[GGA-PBEsol] Cs6K4CuAgSb4 [#10]: mixing enthalpy with respect to R-3m Cs3K2AgSb2 and R-3m Cs3K2CuSb2 = 0.808 meV/atom